- an O vacancy near the interface of SiO2 on relaxed Si0.25Ge0.75(001), 3.1 Å into the amorphous SiO2 from interface 1, at a site bonded to 2 Si: HSE06 (remark: one site in one model; shallow levels aren't counted) stable charge across the gap of Si0.25Ge0.75 0.00 e